Calculated properties

At the MACE-MPA-0 (machine-learned potential) level, zinc-blende SiGe shows a bulk modulus K of 75 GPa.
At the MACE-MPA-0 (machine-learned potential) level, FeCr₂S₂Se₂ (C2/m) shows a bulk modulus K of 49 GPa.